When TeS2 (P2/c) is calculated with r2SCAN+D4, the mean atomic volume is 28.0 A^3/atom.
When AlGeBi (R-3m) is calculated with r2SCAN+rVV10, the mean atomic volume is 27.4 A^3/atom.
When Rb2CuVO4 (P21/m) is calculated with r2SCAN meta-GGA, the mean atomic volume is 18.6 A^3/atom.
When Ga2SiO5 (Pnma) (no spin) is calculated with r2SCAN meta-GGA, the mean atomic volume is 11.2 A^3/atom.